Calculated properties

Formula & Theory & Relative energy (starting structure = 0) [eV] \\
\hline
Si: the Si(001) surface with 1 Cl, 1 Ge and 3 Si added, structure 0ec2cb & PBEsol & -0.13 \\